Calculated properties

WMoGeSi3 (Cm, no. 8) by optB88-vdW -> average DOS within approximately ±0.2 eV of the Fermi level 0.120 states/eV per atom
2H-NbS2 (P63/mmc), on the lattice of NbSe2 by DFT (LDA) -> average DOS within approximately ±0.2 eV of the Fermi level 0.950 states/eV per atom
LuAl3 (Pm-3m, no. 221), same cell size and shape as ScAl3 by DFT-PBEsol -> average DOS within approximately ±0.2 eV of the Fermi level 0.310 states/eV per atom, average Fermi velocity 7.724 10⁵ m/s
face-centered cubic zirconium by DFT-r2SCAN -> average DOS within approximately ±0.2 eV of the Fermi level 1.420 states/eV per atom, average Fermi velocity 4.961 10⁵ m/s
PtNi3Ge4 (Pm) by DFT-r2SCAN -> average DOS within approximately ±0.2 eV of the Fermi level 0.331 states/eV per atom
B1 lanthanum arsenide, uniaxial strain ∥ [111]: +0.5% by DFT-PBEsol (remark: doubtful) -> average DOS within approximately ±0.2 eV of the Fermi level 0.116 states/eV per atom
HfZrSe3Te (P3m1, no. 156), biaxially strained by +1% in the (0001) plane by r2SCAN+D3(BJ) -> average DOS within approximately ±0.2 eV of the Fermi level 0.109 states/eV per atom, strain energy per atom 1.971 meV per atom, mean in-plane stress (negative in compression) 1.194 GPa
Hf4ZrN5 (R-3m), at 15 GPa by DFT-PBEsol -> average DOS within approximately ±0.2 eV of the Fermi level 0.310 states/eV per atom
CoPd3GeSi3 (Pm, no. 6), biaxially strained by +2% in the (001) plane by DFT (LDA) -> average DOS within approximately ±0.2 eV of the Fermi level 0.282 states/eV per atom, strain energy per atom 8.305 meV per atom, mean in-plane stress (negative in compression) 4.765 GPa
ZrTiSi2 (Pmmm, no. 47), 2 GPa by DFT (LDA) (remark: doubtful: the k-mesh, or the interpolation on it, may be too coarse) -> average DOS within approximately ±0.2 eV of the Fermi level 0.496 states/eV per atom, average Fermi velocity 4.815 10⁵ m/s
Pt3Pb2TeS (R3m), -1.5% uniaxial strain along [0001] by DFT-PBE (remark: doubtful) -> average DOS within approximately ±0.2 eV of the Fermi level 0.263 states/eV per atom
RuNbO4 (Cmmm), +3.6% uniaxial strain along [100], other dimensions held by DFT (LDA) -> average DOS within approximately ±0.2 eV of the Fermi level 0.819 states/eV per atom, strain energy per atom 20.02 meV per atom, σ (uniaxial, tension positive) 15.91 GPa
LiPd2Zn (Fm-3m, no. 225) by PW91+SOC -> average DOS within approximately ±0.2 eV of the Fermi level 0.181 states/eV per atom, average Fermi velocity 10.04 10⁵ m/s
RbBaInP2 (P-4m2, no. 115) by DFT (LDA) (remark: doubtful) -> average DOS within approximately ±0.2 eV of the Fermi level 0.174 states/eV per atom
titanium monosilicide (TiSi) (Cmmm, no. 65), (001)-plane biaxial strain: -4.5%, cell clamped out of plane by optB88-vdW -> average DOS within approximately ±0.2 eV of the Fermi level 0.517 states/eV per atom, strain energy per atom 55.01 meV per atom, mean in-plane stress (negative in compression) -14.90 GPa
Sc4CdPb (P-6m2) by DFT-PBEsol -> average DOS within approximately ±0.2 eV of the Fermi level 1.396 states/eV per atom
Cr2CGe MAX phase by DFT-r2SCAN -> average DOS within approximately ±0.2 eV of the Fermi level 0.908 states/eV per atom
Zr2Co2In (P4/mbm, no. 127), uniaxially strained by +3% along [100], zero transverse strain by DFT-PBEsol (remark: doubtful: the k-mesh, or the interpolation on it, may be too coarse) -> average DOS within approximately ±0.2 eV of the Fermi level 0.925 states/eV per atom
In2CO (P4/mmm, no. 123), biaxially strained by -2% in the (001) plane by PBE+D4 (remark: doubtful) -> average DOS within approximately ±0.2 eV of the Fermi level 0.158 states/eV per atom
Ti4PtSi3 (Pm) by DFT-PBE -> average DOS within approximately ±0.2 eV of the Fermi level 0.801 states/eV per atom
AuAgSn3 (C2, no. 5), uniaxially strained by +4.5% along [100], zero transverse strain by DFT-PBE -> average DOS within approximately ±0.2 eV of the Fermi level 0.390 states/eV per atom
tetragonal YC2 (I4/mmm), +3% biaxial strain in the (100) plane by rSCAN -> average DOS within approximately ±0.2 eV of the Fermi level 0.266 states/eV per atom, average Fermi velocity 8.913 10⁵ m/s
CoNiAsI (P3m1, no. 156) by DFT-PBEsol -> average DOS within approximately ±0.2 eV of the Fermi level 0.866 states/eV per atom, average Fermi velocity 3.130 10⁵ m/s
Au8S (F-43m) by LAK -> average DOS within approximately ±0.2 eV of the Fermi level 0.125 states/eV per atom